DFT results

Q: What does BLYP give for Ga6VTi5 in #71?
A: The density of states within about 0.4 eV of the Fermi level is 0.683 states/eV per atom.

Task: estimate the r²SCAN result for Bi substituting for Sn in Hf4NiSn in P4/mcc (1 in 4).
Answer: density of states within about 0.4 eV of the Fermi level 0.944 states/eV per atom

Task: estimate the GGA-PBEsol result for a neutral O interstitial in ScPt2Sn in P63/mmc (32-atom cell).
Answer: density of states within about 0.4 eV of the Fermi level 0.401 states/eV per atom

Q: What does r²SCAN give for CrNbMo4W2C8 in #8?
A: The density of states within about 0.4 eV of the Fermi level is 0.311 states/eV per atom and the energy of mixing from WMo2CrC4 and WMo2NbC4 in the Imm2 structure is 3.631 meV/atom.

Q: What does r²SCAN give for gallium replacing tin in SnNi6Se2 in #8 (1 in 4)?
A: The density of states within about 0.4 eV of the Fermi level is 0.677 states/eV per atom.

Q: What does HSE06 give for the neutral aluminum vacancy (4-fold site) in Al6AgCa in #123 (32-atom cell)?
A: The density of states within about 0.4 eV of the Fermi level is 0.242 states/eV per atom.

Task: estimate the r²SCAN result for Zr5GaSn3 in P63/mcm.
Answer: density of states within about 0.4 eV of the Fermi level 0.598 states/eV per atom

Task: estimate the rev-vdW-DF2 result for lutetium replacing zirconium in 1T-zirconium ditelluride in #164 (1 in 9).
Answer: density of states within about 0.4 eV of the Fermi level 0.296 states/eV per atom

Task: estimate the LDA result for a sheet of MnAsS4.
Answer: density of states within about 0.4 eV of the Fermi level 0.243 states/eV per atom, spin polarisation near the Fermi level -16.65 % and largest spin moment on one atom 2.759 μB

Task: estimate the GGA-PBEsol result for indium replacing silicon in orthorhombic palladium monosilicide (1 in 16).
Answer: density of states within about 0.4 eV of the Fermi level 0.262 states/eV per atom

Task: estimate the HSE06 result for the neutral aluminum vacancy (next to 6 Al and 6 Ga) in Al7Ga5 in #12 (36-atom cell).
Answer: density of states within about 0.4 eV of the Fermi level 0.332 states/eV per atom

Task: estimate the HSE06 result for Ga9TiSc2 in #123.
Answer: density of states within about 0.4 eV of the Fermi level 0.331 states/eV per atom

Task: estimate the r²SCAN+rVV10 result for neutral interstitial nitrogen in NiRu2W in #123 (32-atom cell).
Answer: density of states within about 0.4 eV of the Fermi level 0.677 states/eV per atom

Q: What does vdW-DF3-opt2 give for CoLa2MgC in #123?
A: The density of states within about 0.4 eV of the Fermi level is 0.692 states/eV per atom.

Task: estimate the GGA-PBEsol result for the neutral nickel vacancy (next to 8 Co, 2 Cu and 2 Ni) in CuNi3Co6 in #38 (30-atom cell).
Answer: density of states within about 0.4 eV of the Fermi level 1.040 states/eV per atom, spin polarisation near the Fermi level -67.07 %, net spin moment of the cell 35.19 μB and largest spin moment on one atom 1.745 μB

Task: estimate the GGA-PBEsol result for Ga3Ni in #136.
Answer: density of states within about 0.4 eV of the Fermi level 0.425 states/eV per atom

Q: What does optPBE-vdW give for neutral interstitial platinum in PtIrZr4 in #124 (24-atom cell) (remark: doubtful: the average over energy may be far from the value at the Fermi level itself, and can even change the other way)?
A: The density of states within about 0.4 eV of the Fermi level is 1.041 states/eV per atom.

Q: What does r²SCAN give for a neutral Pt vacancy (site 1 of 5) in VMoPt14 in P4/mmm (32-atom cell)?
A: The density of states within about 0.4 eV of the Fermi level is 1.005 states/eV per atom, the spin polarisation near the Fermi level is 12.27 % and the largest spin moment on one atom is 1.420 μB.

Q: What does r²SCAN give for a neutral Mo-on-Ni antisite in MoNi3 in P63/mmc (24-atom cell)?
A: The density of states within about 0.4 eV of the Fermi level is 0.896 states/eV per atom.

Task: estimate the r²SCAN+rVV10 result for niobium replacing vanadium (next to 1 S and 5 Se) in V2Mo2S5Se3 in #6 (1 in 4).
Answer: density of states within about 0.4 eV of the Fermi level 0.496 states/eV per atom

Q: What does r²SCAN give for Ga4ZnMg3Sc8 in #221?
A: The density of states within about 0.4 eV of the Fermi level is 0.632 states/eV per atom and the energy of mixing from Sc2ZnGa and Sc2MgGa in the Fm-3m structure is -1.359 meV/atom.

Task: estimate the BEEF-vdW result for Rh2Ga5 in C2/c.
Answer: density of states within about 0.4 eV of the Fermi level 0.239 states/eV per atom

Q: What does rev-vdW-DF2 give for cadmium replacing tin in SnIr in #164 (1 in 18)?
A: The density of states within about 0.4 eV of the Fermi level is 0.462 states/eV per atom.

Q: What does GGA-PBEsol give for neutral interstitial barium in AgPd3Ba2Sb4 in #115 (30-atom cell)?
A: The density of states within about 0.4 eV of the Fermi level is 0.431 states/eV per atom.